compound  system  method  remark  relative O 1s binding energy (O mean in the defect-free film set to zero), mean across the 3 sites with 2 In + 2 Zn coordination [eV]  relative O 1s binding energy (O mean in the defect-free film set to zero), mean across the 3 sites with 3 In + 1 Ga coordination [eV]  relative O 1s binding energy (O mean in the defect-free film set to zero), mean across the 5 sites with 3 In + 1 Zn coordination [eV]  relative O 1s binding energy (O mean in the defect-free film set to zero), mean across the 5 sites with 1 In + 2 Ga coordination [eV]  O 1s XPS binding-energy shift from the element's average in the defect-free film (mean over the 3 sites with a bonding environment of 1 In, 2 Ga and 1 Zn) [eV]  O 1s XPS binding-energy shift from the element's average in the defect-free film (mean over the 11 sites with a bonding environment of 1 In, 1 Ga and 1 Zn) [eV]
glassy InGaZnO4  random atom, defect-free  r2SCAN ΔSCF  not checked against measurements; a learned potential made the glass  -0.37  -0.01  -0.13  0.30  0.42  -0.21